DFT results

DFT-r2SCAN run on ErPd5As (P4/mmm) finished: product of λ and the phonons' mean square energy in r2SCAN = 51 meV², logarithmic mean energy of the phonons that couple in r2SCAN = 13.0 meV
DFT-r2SCAN run on ScTc2 (I4/mmm) finished: product of λ and the phonons' mean square energy in r2SCAN = 131 meV², logarithmic mean energy of the phonons that couple in r2SCAN = 22.4 meV, thermodynamic critical field at 0 K = 0 mT
DFT-r2SCAN run on Sc4InSe6 (Cmcm) finished: product of λ and the phonons' mean square energy in r2SCAN = 94 meV², logarithmic mean energy of the phonons that couple in r2SCAN = 15.9 meV